Simulation summary

- 8-formula-unit perovskite CaTiO3 cell containing 2 Er in place of Ti and 1 vacant O site, lowest arrangement found, stress-free, space group P1: r2SCAN+rVV10 (remark: not checked against measurements) effective number of nearest neighbors around Ti 5, largest titanium shift from the ideal position 0.30 Å, mean bond distance around Er 2.189 Å, smallest nearest-neighbor distance around Er 2.119 Å, effective number of nearest neighbors around Er 5.8, largest erbium shift from the ideal position 0.25 Å
- anatase TiO2 with 1 Mg for Ti and 2 Sb for Ti in 16 formula units, lowest arrangement found, stress-free, space group C2: r2SCAN+rVV10 (remark: not checked against measurements) effective number of nearest neighbors around Ti 5.9, largest titanium shift from the ideal position 0.09 Å, mean bond distance around Mg 2.047 Å, smallest nearest-neighbor distance around Mg 2.016 Å, effective number of nearest neighbors around Mg 5.9, largest magnesium shift from the ideal position 0.02 Å